* Mo₂IrO₆ (space group P-3m1): HSE (remark: not the ground state) DOS near EF (about ±0.2 eV) 0.113 states/eV per atom, electron spin polarization in an energy window around EF 8.07 %, max. atomic spin moment ms 1.438 μ_B
* Ti₂CGe MAX phase: r²SCAN DOS near EF (about ±0.2 eV) 0.386 states/eV per atom
* Co2Ni2GaSb (space group P-6m2), on the lattice of Co2Au2GaSb: GGA-PBEsol DOS near EF (about ±0.2 eV) 1.107 states/eV per atom, electron spin polarization in an energy window around EF -29.69 %, max. atomic spin moment ms 0.965 μ_B
* Y₃O₂ (space group R-3m), on the lattice of Y3N2: vdW-DF3-opt1 (remark: doubtful: the average over energy may be far from the value at the Fermi level itself, and can even change the other way) DOS near EF (about ±0.2 eV) 0.821 states/eV per atom